YOF [C2/c] | r2SCAN, harmonic | lowest zone-centre optical mode frequency calculated with r2SCAN (negative if imaginary) 67 1/cm | maximum Γ-point phonon frequency ω_max (r²SCAN, no non-analytic term correction) 637 1/cm | lowest r2SCAN phonon frequency at zone-boundary points q = G/2 (negative if imaginary) 52 1/cm | wavenumber of the largest imaginary mode at the r²SCAN level (written as negative, 0 if absent) 0 1/cm | r²SCAN maximum phonon frequency ω_max 647 1/cm | ⟨ω_ph⟩ (r2SCAN) 298 1/cm
BeSc₃B₃S [No. 156] | r²SCAN | shear modulus 114 GPa | tensile modulus 271 GPa
Pt₂ScLuSb₂ [No. 115] | r²SCAN | theoretical E_gap 0.58 eV
Ti₉Sc₈ZnN₁₈ [No. 162] | r2SCAN, from the optical spectrum | free-carrier plasma energy 3.59 eV
InZn₂LiS₄ [No. 121] | r²SCAN | volume per atom 21.0 Å³/atom
Os₈Hf₇Sc [No. 139] | r²SCAN | magnetization M 0.00 μ_B/atom
LiLuZnP2 [P3m1] | HSE | volume per atom 18.0 Å³/atom
YNiZnSi2 [I-4m2] | phonons alone in r2SCAN, at 300 K | electron mean free path λ at 300 K (r2SCAN) 16.6 nm
SnMo₂Ta [No. 131] | r²SCAN | ρ 11.92 g/cc | energy above the lowest-energy combination of other phases 104 meV atom⁻¹ | crystal binding energy relative to isolated atoms 5.65 eV atom⁻¹ | DOS at E_F 0.45 per eV per atom
MgMnTi2O6 [R3] | r2SCAN+U, Reuss's bound at 300 K | r2SCAN+U Reuss bulk modulus B_R at 300 K 166.2 GPa
LiAl₄O₈H₃ [No. 6] | r²SCAN | ρ 3.35 g/cc | energy above the lowest-energy combination of other phases 40 meV atom⁻¹ | crystal binding energy relative to isolated atoms 5.43 eV atom⁻¹
gamma′-Co₄N | r²SCAN | magnetization M 1.37 μ_B/atom
MoAlO₃ [No. 162] | HSE | theoretical E_gap 2.56 eV
USi3 [Pm-3m] | r²SCAN | ρ 8.20 g/cc | energy above the lowest-energy combination of other phases 13 meV atom⁻¹ | DOS at E_F 0.46 per eV per atom; vs expt.: density = 8.15 g/cm³ (cubic, theoretical density)
Cs₂GeTe₃ [No. 2] | HSE | E_f -0.78 eV atom⁻¹
Nb₂Ta₂C₃S₂ [No. 160] | r2SCAN+D4 | shear modulus 67 GPa | tensile modulus 166 GPa